DFT results

- orthorhombic AgAu2Zn8 [Immm, orthorhombic]: DFT-r2SCAN interband ε2 (0.5 eV) 83, interband ε2 (0.75 eV) 47, interband ε2 (1 eV) 40, interband ε2 (1.25 eV) 50, interband ε2 (1.5 eV) 38, interband ε2 (2 eV) 18
- tetragonal ZrAg2Zn3 [P4/mmm, tetragonal]: DFT-r2SCAN interband ε2 (3 eV) 11, interband ε2 (5 eV) 5.9
- monoclinic Ca3Pd4Si2 [C2/m, monoclinic]: DFT-r2SCAN interband ε2 (0.5 eV) 60, interband ε2 (0.75 eV) 34, interband ε2 (1 eV) 26, interband ε2 (1.25 eV) 19, interband ε2 (1.5 eV) 17, interband ε2 (2 eV) 11
- Ni4FeS4 [I-42m]: DFT-r2SCAN interband ε2 (0.5 eV) 41, interband ε2 (0.75 eV) 15, interband ε2 (1 eV) 14, interband ε2 (1.25 eV) 21, interband ε2 (1.5 eV) 26, interband ε2 (2 eV) 15
- tetragonal Nb2MoB2 [P4/mbm, tetragonal]: DFT-r2SCAN interband ε2 (0.5 eV) 55, interband ε2 (0.75 eV) 51, interband ε2 (1 eV) 48, interband ε2 (1.25 eV) 39, interband ε2 (1.5 eV) 33, interband ε2 (2 eV) 23
- cubic Ga17Al12 [I-43m, cubic]: DFT-r2SCAN interband ε2 (0.5 eV) 435, interband ε2 (0.75 eV) 224, interband ε2 (1 eV) 126, interband ε2 (1.25 eV) 74, interband ε2 (1.5 eV) 46, interband ε2 (2 eV) 19
- orthorhombic La3Mg3In8 [Immm, orthorhombic]: DFT-r2SCAN interband ε2 (3 eV) 16, interband ε2 (5 eV) 5.3
- tetragonal Y4BSe2S [I-4m2, tetragonal]: DFT-r2SCAN interband ε2 (3 eV) 6.1, interband ε2 (5 eV) 5.6
- Ca2Co3Rh2B4 [Fmmm]: DFT-r2SCAN interband ε2 (3 eV) 11, interband ε2 (5 eV) 6.5
- orthorhombic Sc6Ni2Sn [Immm, orthorhombic]: DFT-r2SCAN interband ε2 (0.5 eV) 57, interband ε2 (0.75 eV) 45, interband ε2 (1 eV) 35, interband ε2 (1.25 eV) 28, interband ε2 (1.5 eV) 24, interband ε2 (2 eV) 18
- CaLaMg2Ni [P4/mmm]: DFT-r2SCAN interband ε2 (0.5 eV) 28, interband ε2 (0.75 eV) 21, interband ε2 (1 eV) 32, interband ε2 (1.25 eV) 20, interband ε2 (1.5 eV) 15, interband ε2 (2 eV) 12
- monoclinic Rh3Ir2Pt4 [C2/m, monoclinic]: DFT-r2SCAN interband ε2 (0.5 eV) 213, interband ε2 (0.75 eV) 96, interband ε2 (1 eV) 64, interband ε2 (1.25 eV) 47, interband ε2 (1.5 eV) 39, interband ε2 (2 eV) 29
- tetragonal TiV [P4/nmm, tetragonal]: DFT-r2SCAN interband ε2 (3 eV) 20, interband ε2 (5 eV) 7.6
- HfTa6Mo2 [C2/m]: DFT-r2SCAN interband ε2 (3 eV) 19, interband ε2 (5 eV) 15
- cubic Eu2ZnGa [Fm-3m, cubic]: DFT-r2SCAN interband ε2 (0.5 eV) 58, interband ε2 (0.75 eV) 39, interband ε2 (1 eV) 27, interband ε2 (1.25 eV) 27, interband ε2 (1.5 eV) 19, interband ε2 (2 eV) 16
- Ba2CaPt9 [R-3m]: DFT-r2SCAN interband ε2 (0.5 eV) 56, interband ε2 (0.75 eV) 35, interband ε2 (1 eV) 45, interband ε2 (1.25 eV) 32, interband ε2 (1.5 eV) 37, interband ε2 (2 eV) 21
- hexagonal Ta4AuZnC2 [P-6m2, hexagonal]: DFT-r2SCAN interband ε2 (0.5 eV) 40, interband ε2 (0.75 eV) 40, interband ε2 (1 eV) 41, interband ε2 (1.25 eV) 37, interband ε2 (1.5 eV) 24, interband ε2 (2 eV) 19
- tetragonal CaPd4Bi2 [P42/mnm, tetragonal]: DFT-r2SCAN interband ε2 (3 eV) 8.2, interband ε2 (5 eV) 5.0
- rhombohedral Ba2Mg6ZnAl [R-3m, rhombohedral]: DFT-r2SCAN interband ε2 (0.5 eV) 34, interband ε2 (0.75 eV) 50, interband ε2 (1 eV) 48, interband ε2 (1.25 eV) 41, interband ε2 (1.5 eV) 31, interband ε2 (2 eV) 23
- LaZnAl [Pnma]: DFT-r2SCAN interband ε2 (3 eV) 12, interband ε2 (5 eV) 7.6
- orthorhombic Sr2AgAu [Pmc21, orthorhombic]: DFT-r2SCAN interband ε2 (0.5 eV) 40, interband ε2 (0.75 eV) 43, interband ε2 (1 eV) 40, interband ε2 (1.25 eV) 21, interband ε2 (1.5 eV) 15, interband ε2 (2 eV) 8.8
- tetragonal TiNbSi2As2 [P4mm, tetragonal]: DFT-r2SCAN interband ε2 (3 eV) 25, interband ε2 (5 eV) 15
- orthorhombic La6MgAg5 [Immm, orthorhombic]: DFT-r2SCAN interband ε2 (0.5 eV) 56, interband ε2 (0.75 eV) 34, interband ε2 (1 eV) 25, interband ε2 (1.25 eV) 23, interband ε2 (1.5 eV) 18, interband ε2 (2 eV) 12
- Ni2FeGe [P4/mmm]: DFT-r2SCAN interband ε2 (0.5 eV) 58, interband ε2 (0.75 eV) 54, interband ε2 (1 eV) 53, interband ε2 (1.25 eV) 45, interband ε2 (1.5 eV) 44, interband ε2 (2 eV) 36